Computed values

formula & symmetry & measured & functional & result \\
\hline
cubic AlNi2Mg & Fm-3m & - & r²SCAN & color coordinate L* 73; a* 5; CIELAB b* (+ yellow, − blue) 3; colour coordinate C* (CIELAB) 6 \\
hexagonal Y10Ge3Bi3 & P-62m & - & r²SCAN & plasma frequency 2.15 eV; RMS Fermi velocity 2.75 ×10⁵ m/s; bulk resistivity × electron mean free path 31.0 ×10⁻¹⁶ Ω m²; smallest intraband plasma frequency 2.10 eV; Drude plasma energy (maximum over directions) 2.25 eV; ρλ product along the best axis 28.6 ×10⁻¹⁶ Ω m² \\
rhombohedral Cu9ZrMg2 & R-3m & - & r²SCAN & Vzz at the Mg nucleus -0.03 ×10²¹ V/m²; Vzz at the Zr nucleus 7.02 ×10²¹ V/m²; ηQ(Zr) 0.00; Zr NQCC (absolute value) 29.9 MHz; max. NQR freq. (Zr) 8.96 MHz \\
LaY2Al & P4/mmm & - & r²SCAN & formation energy from the elements -0.22 eV/atom \\
rhombohedral BiLaCa2O6 & R-3 & - & r²SCAN & B 112 GPa \\
trigonal RhBiSrO6 & P-31c & - & HSE & calculated Eg^dir 1.01 eV \\
tetragonal CuCo2Sc3 & P4/mmm & - & r²SCAN & local magnetic moment on Co 1.30 μ_B \\
half-Heusler lithium zinc antimonide & - & - & r²SCAN shifted to the HSE06 gap & long-wavelength limit of the optical refractive index n∞ 3.40; high-frequency relative permittivity 11.6; refractive index at 589 nm 4.35; absorption threshold for vertical transitions at α = 1 μm⁻¹ 1.62 eV; calculated optical absorption onset relative to Eg 0.21 eV; absorption threshold for vertical transitions at α = 10 μm⁻¹ 2.20 eV \\
cubic GaHfRu2 & Fm-3m & - & r²SCAN & ε″ (interband, 0.5 eV) 61; ε″ (interband, 0.75 eV) 9.8; ε″ (interband, 1 eV) 18; ε″ (interband, 1.25 eV) 8.8; ε″ (interband, 1.5 eV) 9.2; ε″ (interband, 2 eV) 18 \\
hexagonal Zr4AsN3 & P63/mmc & - & r²SCAN & bare Drude plasma energy 2.95 eV; minimum unscreened plasma energy over polarizations 2.79 eV; energy of the lowest plasmon mode 15.44 eV; quasi-static Q_LSPR (−ε1/ε2) at 633 nm 0.74; solar absorptance αs (opaque) 33 %; visible light transmission (VLT) through a 10 nm film 27 % \\
monoclinic PuLiK2Br6 & P21/c & - & r²SCAN+rVV10 & ΔE_hull 32 meV/atom; atomisation energy per atom 3.53 eV/atom; calculated density 4.32 g/cm3; spin-orbit-corrected formation energy per atom -1.911 eV/atom \\
rhombohedral Sr6CdHfB6O18 & R-3 & - & r²SCAN & shortest B–O distance 1.36 Å; shortest Hf–O distance 2.06 Å; shortest Cd–O distance 2.34 Å; shortest Sr–O distance 2.48 Å \\
hexagonal Al3RhCa3Si2 & P-62m & - & r²SCAN & wavelength of the dip in R(λ) 660 nm; minimum reflectance of the dip 45 % \\
monoclinic Fe3MnAs4 & Pm & - & r²SCAN & second-order elastic constant C44 69.2 GPa; second-order elastic constant C55 88.6 GPa; second-order elastic constant C66 91.9 GPa; second-order elastic constant C15 -0.5 GPa; second-order elastic constant C25 0.8 GPa; second-order elastic constant C35 -1.5 GPa \\
orthorhombic platinum diarsenide & Pnnm & PtAs2 (Pa-3): band gap 0.8 eV (polycrystal, thermal gap, approximate, sintered sample, from 700-1000 K data, resistivity vs temperature) & HSE & calculated Eg^SOC 0.00 eV \\
orthorhombic Pt3La2 & Cmce & - & r²SCAN & N(EF) 0.45 per eV per atom \\
Rb2NaIrH6 & Fm-3m & - & r²SCAN & Vzz at the Rb nucleus 0.00 ×10²¹ V/m²; Vzz at the Na nucleus 0.00 ×10²¹ V/m²; Vzz at the Ir nucleus 0.00 ×10²¹ V/m²; Vzz at the H nucleus 1.25 ×10²¹ V/m²; ηQ(H) 0.00; H NQCC (absolute value) 0.086 MHz \\
rhombohedral MnBi2CeO6 & R3 & - & r²SCAN+U & size of the spin moment per manganese atom with spin-orbit interaction included 4.21 μ_B; total spin moment (SOC included) 4.99 μB per formula unit \\
orthorhombic PtIr5W2 & Amm2 & - & r²SCAN & nearest-neighbour Ir–Ir distance 2.71 Å; shortest W–Ir distance 2.71 Å; shortest W–Pt distance 2.73 Å \\
tetragonal AlZr4 & I4/m & - & r²SCAN & mean net atomic charge of Zr from Bader analysis 0.28 e; mean net atomic charge of Al from Bader analysis -1.11 e \\
monoclinic PdHg2Tl2Cl8 & C2/m & - & r²SCAN+rVV10 shifted to the HSE06 gap & principal refractive index at 589 nm (axis inclined 15° to c) 1.99; b-axis refractive index at 589 nm 2.04; refractive index for 589 nm light polarised at an angle of 34° to the a-axis 2.23 \\
monoclinic Al2Na2Te3S & C2 & - & r²SCAN+rVV10 & electron effective mass 0.30 m0 \\
orthorhombic CuLa4N & Pmmn & - & r²SCAN & plasma frequency 2.57 eV; RMS Fermi velocity 3.01 ×10⁵ m/s; bulk resistivity × electron mean free path 23.8 ×10⁻¹⁶ Ω m²; smallest intraband plasma frequency 2.25 eV; Drude plasma energy (maximum over directions) 2.94 eV; ρλ product along the best axis 18.3 ×10⁻¹⁶ Ω m² \\
hexagonal AuTi4GeN2 & P-6m2 & - & r²SCAN & abs. cross section per particle volume (small sphere in water, 400–700 nm) 16 μm²/μm³; abs. cross section per particle volume (small sphere in water, 700–1350 nm) 4.7 μm²/μm³ \\
trigonal VScNaCl6 & P-31c & - & r²SCAN+U & Vzz at the Na nucleus -0.167 ×10²¹ V/m²; ηQ(Na) 0.00; Na NQCC (absolute value) 0.421 MHz; max. NQR freq. (Na) 0.211 MHz; Vzz at the Sc nucleus 0.177 ×10²¹ V/m²; ηQ(Sc) 0.00 \\
monoclinic InZn2Y8 & C2/m & - & r²SCAN & bulk resistivity times mean free path along the axis where the product is largest 47.5 ×10⁻¹⁶ Ω m² \\
tetragonal AlMnAu2 & P4/mmm & - & r²SCAN & bulk resistivity times mean free path along the axis where the product is largest 13.1 ×10⁻¹⁶ Ω m² \\
hexagonal Mn6MgSi6 & P6/mmm & - & r²SCAN & largest magnetic moment from the spin density integrated over an atomic sphere 2.26 μ_B; relative energy of the lowest-lying non-altermagnetic spin structure (lowest altermagnet taken as zero) -154 meV per magnetic atom \\
hexagonal AuSc3C2 & P63/mmc & - & r²SCAN & n(Sc 3d) per atom summed over filled states 1.7; n(Au 5d) per atom summed over filled states 9.7; centroid of the occupied Au 5d PDOS (E_VBM = 0) -4.38 eV; n(C 2p) per atom summed over filled states 3.5; centroid of the occupied C 2p PDOS (E_VBM = 0) -1.16 eV \\
tetragonal SnPuInCl6 & P42nm & - & r²SCAN+U & Vzz at the In nucleus 1.31 ×10²¹ V/m²; ηQ(In) 0.26; In NQCC (absolute value) 24.4 MHz; max. NQR freq. (In) 4.05 MHz; Vzz at the Sn nucleus -2.07 ×10²¹ V/m²; ηQ(Sn) 0.58 \\
EuBr2·6H2O & P321 & - & r²SCAN+rVV10 & formation energy from the elements -1.27 eV/atom \\
orthorhombic AuCu2Hf & Pmmn & - & r²SCAN & plasma frequency 4.16 eV; RMS Fermi velocity 4.54 ×10⁵ m/s; bulk resistivity × electron mean free path 14.0 ×10⁻¹⁶ Ω m²; smallest intraband plasma frequency 3.58 eV; Drude plasma energy (maximum over directions) 4.72 eV; ρλ product along the best axis 10.8 ×10⁻¹⁶ Ω m² \\